Simulation summary

[r²SCAN ΔSCF on r²SCAN+rVV10 geometries] bare Cu(111) slab, P atom (bonded to O and 3 Cl) of intact adsorbed POCl3, coverage 1.14 per nm² (remark: not checked against measurements; at best metastable, as a reacted form is lower): ΔBE(P 2p3/2) vs. P bonded to O and 3 Cl in POCl₃(g) (adsorbate-free surface work function added) = -2.45 eV, initial-state part of the P 2p3/2 shift (relative to P bonded to O and 3 Cl in gaseous POCl3, after adding the adsorbate-free surface's work function) = 1.28 eV, final-state (screening) part of the P 2p3/2 shift (relative to P bonded to O and 3 Cl in gaseous POCl3, after adding the adsorbate-free surface's work function) = -3.73 eV
[RPBE ΔSCF on r²SCAN+rVV10 geometries] bare TiN(100), P atom (in C4H10O3P; bonded to 3 O and C) of reacted BuPO3H2 (split into C4H10O3P (on Ti) and H (on Ti)), coverage 0.56 per nm² (remark: not checked against measurements; other products may be lower; the hole is probably overscreened in this small cell): core-level P 2p3/2 binding-energy shift (relative to P bonded to 3 O and C in gaseous BuPO3H2, after adding the adsorbate-free surface's work function) = -3.06 eV